DFT results

| crystal | space group | theory | calculated band gap [eV] |
|---|---|---|---|
| Ir1 O9 V3 | C2/c | r2SCAN+U | 0.79 |
| Ga1 Li1 Os1 W1 | F-43m | DFT (r2SCAN) | 0.00 |